DFT results

Formula & Case & Method & Remark & Result \\
\hline
Si–N bond cleavage by H₃PO₄ together with H₃O⁺ in the silicon nitride cluster model Si(NH₂)₂(OH)-NH₂ in aqueous solution & extra explicit H2O: 3, etchant: 1 mol/L, preassociated, mechanism: associative & ωB97M-V/C-PCM//B3LYP-D4 & this method missed its lab check & Gibbs energy of the reactant complex relative to the separated reactants (25 °C) -36.2 kJ/mol; Gibbs energy of the first intermediate relative to the separated reactants (adduct, 25 °C) -104.7 kJ/mol; Gibbs energy of the second transition state relative to the separated reactants (H transfer, 25 °C) -83.7 kJ/mol; Gibbs energy of the second intermediate relative to the separated reactants (adduct, 25 °C) -95.3 kJ/mol; Gibbs energy of the third transition state relative to the separated reactants (Si-O forms, 25 °C) -64.0 kJ/mol; Gibbs energy of the third intermediate relative to the separated reactants (adduct, 25 °C) -113.8 kJ/mol \\
the aqueous cleavage of the Si-C bond of Si(OH)2F-CH3 (a cluster model of a low-k organosilicate) by H3PO4 & 3 further explicit waters, etchant at 1 mol/L, associative path & LC-ωPBE-D3(BJ)/SMD//B3LYP-D4 & this method missed its lab check & Gibbs energy of the reactant complex relative to the separated reactants (25 °C) 17.2 kJ/mol; Gibbs energy of the first transition state relative to the separated reactants (Si-O forms, 25 °C) 50.3 kJ/mol; Gibbs energy of the intermediate relative to the separated reactants (adduct, 25 °C) 39.8 kJ/mol; Gibbs energy of the second transition state relative to the separated reactants (Si-C breaks and 2 H transfers, 25 °C) 164.7 kJ/mol; Gibbs energy of the product complex relative to the separated reactants (25 °C) -61.2 kJ/mol \\
the aqueous cleavage of the Zn-O bond of Zn(OH)(H2O)2-OSn(OH)3 (a cluster model of an oxide of In, Ga, Zn or Sn, such as IGZO or ITO) by oxalic acid & 3 further explicit waters, etchant at 1 mol/L, a path on which the metal first binds the new group & ωB97M-V/C-PCM//B3LYP-D4 & this method missed its lab check; includes the metal's uptake of water; the metal may hold too few waters; forms with a further bridge, which can be much lower, were left out & Gibbs energy of the reactant complex relative to the separated reactants (25 °C) -130.3 kJ/mol; Gibbs energy of the first transition state relative to the separated reactants (Zn-O forms, 25 °C) -130.3 kJ/mol; Gibbs energy of the second transition state relative to the separated reactants (Zn-O forms, 25 °C) -146.2 kJ/mol; Gibbs energy of the second intermediate relative to the separated reactants (with the bond whole and a new group other than water on the metal, 25 °C) -149.2 kJ/mol; Gibbs energy of the third transition state relative to the separated reactants (Zn-O breaks, 25 °C) -141.6 kJ/mol \\
aqueous cleavage of the Sn-O bond of Sn(CH3)(OH)2-OSn(OH)2CH3 (a cluster model of a tin-oxo resist) by Cl⁻ & 3 extra explicit H2O, [etchant] = 1 M, incoming ligand coordinates to the metal first & ωB97M-V/C-PCM//B3LYP-D4 & this method missed its lab check; includes the metal's uptake of water; the metal may hold too few waters; forms with a further bridge, which can be much lower, were left out & Gibbs energy of the reactant complex relative to the separated reactants (25 °C) -13.4 kJ/mol; Gibbs energy of the first transition state relative to the separated reactants (Sn-Cl forms, 25 °C) -11.5 kJ/mol; Gibbs energy of the second transition state relative to the separated reactants (Sn-O breaks, 25 °C) -4.8 kJ/mol; Gibbs energy of the product complex relative to the separated reactants (25 °C) -16.1 kJ/mol \\